First-principles data

Ba-Ir-Sn compound BaIr4Sn6 in I-42m, neutral vacancy on the Sn sublattice (V_Sn), Sn-rich chemical potential, lattice site 4c, frac. coords. [0, 0.5, 0]; r²SCAN; formation enthalpy 1.16 eV
BaSb2O4 in C2/m, neutral vacancy on the O sublattice (V_O), 4i site at (0.4, 0, 0.29), O-rich conditions; r2SCAN+rVV10; formation enthalpy 4.18 eV
barium magnesium silver germanide Ba2Mg3AgGe4 in P-4m2, neutral vacancy on the Ba sublattice (V_Ba), under barium-rich conditions; r²SCAN; formation enthalpy 3.11 eV
ordered Ga0.2Al0.8Sb in Imm2, neutral vacancy on the Ga sublattice (V_Ga), under gallium-rich conditions; r2SCAN+rVV10; formation enthalpy 2.90 eV